First-principles data

BiAsSe3 (R3m) by rVV10 (remark: without LO-TO splitting) → top zone-centre optical mode 199 cm⁻¹
SrMg$_{5}$In$_{6}$ (Cmmm) by PET-OMat-S (machine-learned potential) (remark: doubtful: it relaxed to a cell whose proportions differ from the given one's by over 8%; without LO-TO splitting) → top zone-centre optical mode 197 cm⁻¹
Zr$_{5}$C$_{4}$ (R-3m) by PET-OMAD-S (machine-learned potential) (remark: without LO-TO splitting) → top zone-centre optical mode 635 cm⁻¹
Mg$_{3}$Ni$_{2}$In$_{2}$ (R-3m) by PET-OMat-S (machine-learned potential) (remark: without LO-TO splitting) → top zone-centre optical mode 296 cm⁻¹